Relaxed structures from a DFT study of these cases:
- a (100) superlattice of anatase TiO2 and GeO2; 3 and 1 cation planes in turn, stress-free
- rutile GeO2; stress-free

They can include metastable forms, forms that only their symmetry keeps from distorting, and reference structures, such as a clean host or a free molecule. Many lattices were held, and may come from another functional. Learned potentials proposed many of the starting structures, and made any amorphous part.

A crystal, started in the anatase structure (GeTi3O8), relaxed in PBEsol with the lattice free:
{"group": "Pmma", "cell": {"a": 3.771, "b": 7.462, "c": 9.506}, "sites": [["Ge", "2e", 0.25, 0, 0.1209], ["O", "2e", 0.25, 0, 0.3214], ["O", "2e", 0.25, 0, 0.9219], ["O", "2f", 0.25, 0.5, 0.33], ["O", "2f", 0.25, 0.5, 0.9169], ["O", "4k", 0.25, 0.2471, 0.5819], ["O", "4k", 0.25, 0.2477, 0.1635], ["Ti", "2f", 0.25, 0.5, 0.1209], ["Ti", "4k", 0.25, 0.2504, 0.3741]]}

A crystal, started in the anatase structure (GeTi3O8), relaxed in r2SCAN+rVV10 with the lattice free:
{"group": "Pmma", "cell": {"a": 3.768, "b": 7.47, "c": 9.46}, "sites": [["Ge", "2e", 0.25, 0, 0.1204], ["O", "2e", 0.25, 0, 0.3214], ["O", "2e", 0.25, 0, 0.9211], ["O", "2f", 0.25, 0.5, 0.3305], ["O", "2f", 0.25, 0.5, 0.916], ["O", "4k", 0.25, 0.2467, 0.5826], ["O", "4k", 0.25, 0.2469, 0.1619], ["Ti", "2f", 0.25, 0.5, 0.1212], ["Ti", "4k", 0.25, 0.2498, 0.3735]]}

A crystal, started in the anatase structure (GeTi3O8), relaxed in LDA with the lattice free:
{"group": "Pmma", "cell": {"a": 3.74, "b": 7.404, "c": 9.427}, "sites": [["Ge", "2e", 0.25, 0, 0.1209], ["O", "2e", 0.25, 0, 0.3218], ["O", "2e", 0.25, 0, 0.9215], ["O", "2f", 0.25, 0.5, 0.3301], ["O", "2f", 0.25, 0.5, 0.9165], ["O", "4k", 0.25, 0.2471, 0.5822], ["O", "4k", 0.25, 0.2474, 0.163], ["Ti", "2f", 0.25, 0.5, 0.121], ["Ti", "4k", 0.25, 0.2503, 0.3741]]}
